At the r²SCAN+U level, Co3Cm5NbO13 (space group P21) shows a largest site-resolved magnetic moment of 6.38 μB, a μ$_{0M}$ of 0.00 T and a magnetic energy difference ΔE = E$_{other}$ − E$_{FM}$ (lowest-energy other order) of -29 meV per magnetic atom. According to r²SCAN, quasi-harmonic to first order, Mg$_7$Sr$_6$Na$_5$ (space group P-3m1) has a mean linear thermal expansion coefficient at 300 K from r2SCAN of 27.3 ×10⁻⁶ K⁻¹, an average Grüneisen parameter at 300 K (r2SCAN) of 1.21 and a thermal pressure coefficient αK_T at 300 K calculated with r²SCAN of 1.39 MPa/K. According to r2SCAN, ordered Ba$_{0.5}$Sr$_{1.5}$ScGaO$_5$ (space group Ama2) has a bulk modulus K of 103 GPa. According to r2SCAN, the (01-12) facet of WO$_3$ (space group R3c) has an ionization energy of 8.0 eV.